| formula | space group | system | functional | remark | result |
|---|---|---|---|---|---|
| NaLiCaMgBr₆ | R3 | - | OFR2 | doubtful: it includes the strain energy of another functional's geometry | ΔH_f -1.9 eV atom⁻¹ |
| MgY₂S₃ | I4/mmm | (110) face, 10.7 Å thin film | vdW-DF3-opt2 | - | vacuum work function 2.8 eV |
| Ce₂PtRh₅B₂ | I4/mmm | - | GGA-PBEsol | - | net magnetization 0.1 Bohr magnetons per atom |
| L12 VCo₃ | - | (311) face, 5.2 Å thin film | GGA-PBEsol | doubtful | DOS near E_F (about ±0.2 eV) 1.238 states/eV per atom; spin polarization near E_F -49.10 %; largest atomic spin magnetic moment 1.392 Bohr magnetons |
| LaYPS | R3m | (112̄0) face, 8.1 Å thin film | r2SCAN+D3(BJ)+SOC | - | vacuum work function 2.8 eV |
| CdHg₃ZnS₅ | Cm | neutral H interstitial defect, 30-atom supercell | HSE | - | computed widest DOS gap near the Fermi level E_F 0.651 eV; computed HOMO-LUMO gap 0.000 eV |
| Ba2Zn3In4Sn | P-4m2 | - | HISS | - | DOS near E_F (about ±0.4 eV) 0.309 states/eV per atom |
| BaSc₂As₂ | I4/mmm | (100) face, 4.4 Å thin film | PET-OMat-S (machine-learned potential) | - | surface energy γ 0.7 J/m² |
| Hf6Ta4Ga5Ge | Amm2 | far pair | HSE | doubtful: it includes the strain energy of another functional's geometry | binding energy E_b of the defect pair (negative for attraction) 0.019 eV |
| Ga₂AlAsSe₃ | Cm | (010) face, 7.7 Å thin film | r²SCAN | doubtful: the cells may differ in a second way, such as a distortion that only some of them made, so their differences needn't come from the stated change | VBM depth below vacuum 6.2 eV |
| HfIrAl₂ | Cmcm | (010) face, 4.8 Å thin film | r²SCAN | - | mean nearest-neighbor separation 2.620 Å; film thickness (nucleus to nucleus) 2.640 Å; separation of the closest pair of atoms 2.568 Å |
| Rh₃Sn₄ | C2/m | - | SevenNet-l3i5 (machine-learned potential) | - | K_0 98 GPa |
| FePdNi2N | P4/mmm | C substituting for N, 1 in 6 | HSE | - | DOS near E_F (about ±0.4 eV) 0.162 states/eV per atom; spin polarization near E_F -34.54 %; total spin magnetic moment of the cell 30.14 Bohr magnetons; largest atomic spin magnetic moment 3.172 Bohr magnetons |
| LiPd2 | Fd-3m | Ag substituting for Li, 1 in 8 | MS-PBEl | doubtful: it includes the strain energy of another functional's geometry | energy of substitution 0.9 eV |
| La₄GeSb | P2₁/m | - | MS-B86bl | - | DOS near E_F (about ±0.4 eV) 1.117 states/eV per atom |
| BiAlF₆ | R3̄ | Ge on the Bi site, 1-in-4 replacement | r²SCAN | - | energy of substitution 2.3 eV |
| WMoS₄ | Cm | Nb on the Mo site (site 1 of 2), 1-in-6 replacement | HSE06+D3(BJ) | - | computed HOMO-LUMO gap 0.000 eV |
| Ti₄SiN₂ | Cmcm | O on the N site, 1-in-12 replacement | HSE | - | DOS near E_F (about ±0.4 eV) 0.374 states/eV per atom |
| Zr₂TiGe₂ | P4/mbm | - | r²SCAN | - | cell volume per atom 18 Å³/atom |
| Cu₅Sb | C2/m | Pb on the Sb site, 1-in-6 replacement | GGA-PBEsol | - | DOS near E_F (about ±0.4 eV) 0.288 states/eV per atom |
| Sc₂Pd₂Ge | C2/c | Au on the Pd site, 1-in-12 replacement | vdW-DF3-opt1 | doubtful: it includes the strain energy of another functional's geometry | energy of substitution 0.3 eV |
| Ba2NiAuAs2 | P-6m2 | neutral Ni vacancy, 24-atom cell | r²SCAN | - | DOS near E_F (about ±0.4 eV) 0.410 states/eV per atom |
| Cd₁₀S₂Te₃Se₅ | Pm | - | Stillinger-Weber (force field) | - | K_0 51 GPa |
| Y₅Co₂Si | Fmmm | - | r2SCAN-L | - | DOS near E_F (about ±0.4 eV) 0.982 states/eV per atom |
| Nb₃WMo₆ | P2₁/m | (010) face, 8.9 Å thin film | HSE | - | computed energy band gap 0.0 eV |
| LiC₂HO₂ | P1̄ | (010) face, 9.4 Å thin film | HSE | - | VBM depth below vacuum 7.3 eV |
| Ge₃Si₂C | P3m1 | (112̄0) face, 5.6 Å thin film | HSE | - | computed energy band gap 0.0 eV |
| RuNi₃Cu₂ | P3m1 | (112̄0) face, 3.8 Å thin film | GGA-PBEsol | - | computed energy band gap 0.0 eV |
| Sc3Fe8Ga | R3m | Pt substituting for Fe (site 2 of 4), 4.17% Pt | HSE12 | - | DOS near E_F (about ±0.4 eV) 0.323 states/eV per atom; spin polarization near E_F -23.32 %; total spin magnetic moment of the cell 56.07 Bohr magnetons; largest atomic spin magnetic moment 3.212 Bohr magnetons |
| Pt₇Ag₄ | C2/m | - | GGA-PBEsol | - | DOS near E_F (about ±0.4 eV) 0.769 states/eV per atom; shear modulus (VRH average) 65.42 GPa; VRH-averaged elastic modulus E 178.1 GPa; Poisson's ratio ν_H in the Hill approximation 0.361; longitudinal wave speed c_L in a polycrystal 4.139 km s⁻¹; aggregate shear-wave velocity V_S 1.932 km s⁻¹ |
| Nb₄V₂Mo₃ | P3̄m1 | (101̄0) face, 11.6 Å thin film | r²SCAN | - | mean nearest-neighbor separation 2.611 Å; film thickness (nucleus to nucleus) 10.20 Å; separation of the closest pair of atoms 2.443 Å |
| NiAu2Zn2 | C2/m | - | SevenNet-l3i5 (machine-learned potential) | - | shear modulus (VRH average) 14.39 GPa; VRH-averaged elastic modulus E 41.29 GPa; Poisson's ratio ν_H in the Hill approximation 0.434; longitudinal wave speed c_L in a polycrystal 3.129 km s⁻¹; aggregate shear-wave velocity V_S 1.067 km s⁻¹; Debye temperature derived from elastic moduli 145.4 K |